Simulation summary

diffusion of the interstitial O along the (211) twin boundary in θ-CuAl2 by GGA-PBEsol (remark: not checked against measurements) → ΔE_seg (reference: same defect in bulk CuAl2, negative = segregation favored) -0.41 eV